- Mg4Cu4As3P [I4mm]: DFT-r2SCAN lowest ω_opt(Γ) (< 0 if imaginary) 82.15 1/cm
- RhAg2Ga [P4/mmm, tetragonal]: DFT-PBEsol lowest ω_opt(Γ) (< 0 if imaginary) 103.0 1/cm